First-principles data

According to DFT-PBEsol, a (110) slab of cubic Ni1 Si1 V1 in #216 (3.8 Å thick layer) (remark: doubtful) has a density of states N(E) averaged over approximately EF ± 0.2 eV of 0.425 states/eV per atom and a spin polarization P close to the Fermi level of 45.57 %.
At the DFT (LDA) level, monoclinic Mo2 S3 Se3 W1 in #8 (remark: doubtful) shows a me* of 0.59 m0.
At the rSCAN level, a neutral P-site vacancy (next to 3 Ga and 1 P) in rhombohedral ordered Ga0.5Al0.5P in #160 (cell size N_atoms = 28) (remark: doubtful) shows a net μ_spin per cell of 0.476 μ_B and a maximum atom-resolved spin moment of 0.029 μ_B.
According to DFT (LDA), a (11-20) slab of rhombohedral As1 Bi1 Ga2 in #160 (8.4 Å thick layer) has an E_vac − E_CBM of 4.1 eV.
According to SevenNet-l3i5 (machine-learned potential), tetragonal Ge1 Lu1 Nb1 O8 Si1 in #119 has a Debye characteristic temperature from elastic data of 559.5 K.
At the r2SCAN+rVV10 level, Ga incorporated on the Sn sublattice in α-tin monoxide (site fraction 1/16) shows a substitution energy E_sub of 0.4 eV.
At the DFT-PBEsol level, a (10-10) film of PtCrSb2 (about 7 Å thick, with As for the outermost Sb) shows a density of states N(E) averaged over approximately EF ± 0.2 eV of 0.514 states/eV per atom, a spin polarization P close to the Fermi level of 32.07 % and a maximum atom-resolved spin moment of 2.952 μ_B.
At the DFT-PBEsol level, a neutral Ni-site vacancy (site 1 of 2) in orthorhombic Co1 Ni3 Si8 in #65 (pure-element reservoirs, 24-atom supercell) shows a defect formation energy of 2.6 eV.
At the MACE-MPA-0 (machine-learned potential) level, orthorhombic Hf1 Nb1 O9 Sr3 Ta1 in #38 (remark: doubtful: the cell and its end members may not have kept one structure) shows an excess enthalpy over a mechanical mixture of Cmmm Sr3HfNb2O9 and Cmmm Sr3HfTa2O9 of -5.027 meV atom⁻¹.
At the DFT-PBE level, the (10-10) surface of Be2GaTi3 in P-3m1 (14.6 Å film) (remark: doubtful: it includes the strain energy of another functional's geometry) shows an E_surf of 1.9 J/m2.
According to DFT (LDA), a sheet of Pb3SiC2 in P3m1 (1 layer) (remark: doubtful) has an E_vac − EF of 4.8 eV.
At the DFT-PBE level, a sheet of Hf2SeSTe2 shows an a of 3.826 Å, a mean NN distance of 2.684 Å, a thickness t measured between outermost atomic centres of 3.393 Å, a mean bond length at the Se site for 3-fold coordination of 2.680 Å and a mean bond length at the S site for 3-fold coordination of 2.539 Å.
According to DFT-PBEsol, a neutral Hf-site vacancy (next to 4 C and 2 N) in cubic C3 Hf4 N1 in #221 (cell size N_atoms = 32) has a density of states N(E) averaged over approximately EF ± 0.4 eV of 0.182 states/eV per atom.
According to r2SCAN+rVV10, neutral H in an interstitial position in trigonal C1 N2 Ti3 in #164 (cell size N_atoms = 48) has a density of states N(E) averaged over approximately EF ± 0.4 eV of 0.335 states/eV per atom.
At the DFT-r2SCAN level, a (001) thin film of titanium disilicide (roughly 11 Å in thickness, outermost Ti sites occupied by Zr) shows a density of states N(E) averaged over approximately EF ± 0.2 eV of 0.428 states/eV per atom.
According to PBE+D3(BJ), an isolated sheet of trigonal platinum disulfide in #164 (1-layer-thick film) has an energy of cleavage of 0.6 J/m2.